DFT results

Calculations on a Pb atom occupying an Ag lattice site (PbAg) in AgCu$_{2}$PS$_{4}$ (space group Pmn2$_{1}$, #31) (1 in 4) with r²SCAN+SOC (remark: doubtful: it includes the strain energy of another functional's geometry) yield a substitutional energy of 1.28 eV. With hybrid DFT (HSE06), we obtain for a free-standing 2D crystal of ZrSn$_{4}$S$_{10}$ an electron affinity (EA) of 5.50 eV. Calculations on the (100) surface of MnAl3 (space group P42/mnm) (12.4 Å film) with DFT (r2SCAN) yield a surface energy γ of 1.63 J/m². With PET-OMat-S (machine-learned potential), we obtain for a neutral Sn-on-Pb antisite (SnPb) in PbSnTe$_{2}$ (space group R3m, #160) (28-atom cell, from the pure elements) an energy of formation of 0.24 eV. With r²SCAN+SOC, we obtain for Mg substituting for Si in TaSi2 (space group P3212) (1 in 18) a N(E) within ~0.4 eV of E$_{F}$ of 0.266 states/eV per atom. With HISS, we obtain for Cd$_{2}$Zn$_{2}$S$_{3}$Se (space group R3m, #160) a calculated direct band gap of 2.616 eV and a harmonic average of the effective mass of holes over crystal directions of 0.409 m_e. With DFT (r2SCAN), we obtain for a (1 0 0)-oriented Sr$_{2}$Pt$_{2}$Pd$_{2}$P$_{3}$ surface (space group I$\bar{4}$m2, #119) (6.3 Å film) a calculated bandgap of 0.00 eV. With MS-PBEl, we obtain for a Si atom occupying a Ge lattice site (SiGe) in Ti$_{3}$Ir$_{2}$Ge$_{3}$ (space group P$\bar{6}$2m, #189) (1 in 9) (remark: doubtful: it includes the strain energy of another functional's geometry) a substitutional energy of -0.01 eV. With DFT (PBEsol), we obtain for a Sb atom occupying a S lattice site (SbS) (site 2 of 2) in Sn$_{2}$S$_{3}$Se (space group C2, #5) (1 in 18) a substitutional energy of 1.31 eV. Calculations on Y$_{2}$MnZrS$_{6}$ (space group R3, #146) with N12 yield a calculated widest DOS gap near the Fermi level E$_{F}$ of 1.032 eV and a calculated HOMO-LUMO gap of 1.032 eV. Calculations on CrCo$_{2}$Ni$_{9}$ (space group P4/mmm, #123) with DFT (PBEsol) yield an a of 3.469 Å and a c lattice constant of 10.45 Å. With r²SCAN+D3(BJ)-ATM, we obtain for a Nb atom occupying a Sn lattice site (NbSn) in strontium orthostannate (Sr$_{2}$SnO$_{4}$) (space group Cmce, #64) (1 in 4) (remark: doubtful: it includes the strain energy of another functional's geometry) a substitutional energy of -2.37 eV. With TASK, we obtain for a neutral Pd-on-Te antisite (PdTe) in CrPd$_{5}$Te (space group P4/mmm, #123) (28-atom cell) (remark: not the ground state) a N(E) within ~0.4 eV of E$_{F}$ of 0.860 states/eV per atom, a spin polarisation in the vicinity of the Fermi level of 48.84 %, a total spin magnetic moment of the cell of 14.38 μB and a largest local magnetic moment (spin contribution) of 3.830 μB. With DFT (r2SCAN), we obtain for a Si atom occupying a C lattice site (SiC) in eitelite Na$_{2}$MgC$_{2}$O$_{6}$ (1 in 8) an a of 4.973 Å, a c lattice constant of 16.20 Å, a mean dopant–neighbour distance over the 3 closest atoms of 1.562 Å and a relative change in mean atomic volume of 2.203 %. With DFT (r2SCAN), we obtain for a (0 1 0)-oriented SrSn$_{5}$Te$_{6}$ surface (space group C2/m, #12) (13.5 Å film) an E$_{vac}$ − E$_{VBM}$ of 4.85 eV. Calculations on a (111)-oriented film of Mn$_{3}$Rh (about 8 Å thick, with Fe for the outermost Mn) with hybrid DFT (HSE06) yield a spin polarisation in the vicinity of the Fermi level of -47.86 % and a largest local magnetic moment (spin contribution) of 3.824 μB. Calculations on a Ti atom occupying a vanadium lattice site (Ti$_{V}$) in Hf$_{2}$VN$_{3}$ (space group P$\bar{3}$m1, #164) (1 in 4) with DFT (r2SCAN) (remark: doubtful) yield an a of 3.151 Å, a c lattice constant of 7.505 Å, a mean dopant–neighbour distance over the 6 closest atoms of 2.150 Å and a relative change in mean atomic volume of 0.561 %. With SevenNet-l3i5 (machine-learned potential), we obtain for LiBaBiI$_{6}$ (space group P312, #149) a second-order elastic constant C$_{44}$ of 6.31 GPa, a highest phonon frequency at q = 0 for the cell used in the calculation of 161.0 cm⁻¹, a polycrystalline Poisson's ratio ν (Hill average) of 0.331, a longitudinal sound velocity v$_{l}$ (polycrystalline) of 2.071 km/s, an isotropic aggregate V$_{S}$ of 1.040 km/s and a Debye temperature Θ$_{D}$ from the average sound velocity of 97.35 K. With GFN1-xTB (tight binding), we obtain for Ge$_{3}$SiC (space group Cm, #8) a N(E) within ~0.4 eV of E$_{F}$ of 0.064 states/eV per atom. Calculations on a neutral Mg-on-Ga antisite (MgGa) in Mg$_{2}$Co$_{3}$Ga (space group R$\bar{3}$m, #166) (24-atom cell) with AM05 yield a N(E) within ~0.4 eV of E$_{F}$ of 0.931 states/eV per atom, a spin polarisation in the vicinity of the Fermi level of -56.19 %, a total spin magnetic moment of the cell of 14.61 μB and a largest local magnetic moment (spin contribution) of 1.302 μB. With r²SCAN+SOC, we obtain for the (010) surface of VHf3NbC5 (space group Imm2) (9.0 Å film) a N(E) within ~0.2 eV of E$_{F}$ of 0.206 states/eV per atom. Calculations on Te substituting for As (site 3 of 3) in Al6P2As3Sb (space group P3m1) (1 in 12) with DFT-LDA (remark: doubtful: it includes the strain energy of another functional's geometry) yield a substitutional energy of 1.10 eV. With B1WC, we obtain for La6Mn2InGaS14 (space group P3) (remark: not the ground state) a magnetic moment per atom of 0.42 Bohr magnetons per atom. With DFT-LDA, we obtain for a free-standing 2D crystal of HgTeSe$_{2}$ (space group C2/m, #12) (1 layer) an E$_{vac}$ − E$_{VBM}$ of 5.60 eV.